Computed values

r²SCAN run on Au₃Sn₂Ge₃As₆ (space group No. 217) finished: calculated band gap = 0.16 eV
HSE06 run on ordered Cd₀.₃₇₅Zn₀.₆₂₅Br₂ (space group No. 5) finished: calculated band gap = 4.07 eV
HSE06 run on Pa₃Rh₃Sb₄ (space group No. 220) finished: calculated band gap = 0.91 eV
HSE06 run on KLuO₂ (space group No. 166) finished: calculated band gap = 5.45 eV
HSE06 run on BaPbHfTiS6 (space group P21/m) finished: calculated band gap = 1.38 eV
r2SCAN+U run on Ba₂CuO₃ (space group No. 71) finished: calculated band gap = 1.46 eV
DD-RSH-CAM with spin-orbit coupling run on RbNbO₃ (space group No. 99) finished: calculated band gap = 4.61 eV
HSE06+D3 run on Sr₂CuO₂Cl (space group No. 166) finished: calculated band gap = 4.23 eV
DD-r2SCANH with spin-orbit coupling run on BiGaO3 (space group Pmc21) finished: calculated band gap = 3.96 eV
DD-r2SCANH with spin-orbit coupling run on KGaO₂ (space group No. 33) finished: calculated band gap = 6.78 eV
HSE06 run on ScAlF₆ (space group No. 148) finished: calculated band gap = 9.41 eV
r²SCAN run on AlSi₃₁C₂₈N₄ (space group No. 215) finished: calculated band gap = 0.00 eV
PBEsol run on ordered Sn₀.₅Ge₀.₅C₃ (space group No. 186) finished: calculated band gap = 0.00 eV
r²SCAN run on TbBeGe (space group No. 194) (remark: 4f levels left out) finished: calculated band gap = 0.00 eV
r2SCAN+rVV10 run on CdIn₂SnAs₄ (space group No. 82) finished: calculated band gap = 0.00 eV
an optimally tuned hybrid with spin-orbit coupling run on ordered Ga₀.₇₅Al₀.₂₅N (space group No. 31) finished: calculated band gap = 4.24 eV; vs experiment: Ga0.75Al0.25N (alloy, amorphous): optical gap = 4.1 eV (film, from transmission cutoff near 300 nm, UV-visible transmission)